r²SCAN ΔSCF on r²SCAN+rVV10 geometries run on amorphous SiO₂ with 4.1 OH groups/nm², surface O atom (bonded to 2 Si, and to Al of the adsorbate; 0.7 Å below the adsorbate-free surface's top heavy atom) beside reacted AlMe3 (split into C2H6Al (on O) and CH3 (on Si)), adsorption density 0.69 nm⁻² (remark: its lab check passed, but had no case like this; one small patch, and a learned potential made the glass; the surface is metastable, as it has a lower form; other products may be lower) finished: core-level O 1s binding energy (from the vacuum level of the adsorbate-free surface, calibrated to one measured line) = 539.27 eV, core-level O 1s binding-energy shift (relative to the substrate's own line) = 1.06 eV, initial-state part of the O 1s shift (relative to the substrate's own line) = 1.20 eV, final-state (screening) part of the O 1s shift (relative to the substrate's own line) = -0.14 eV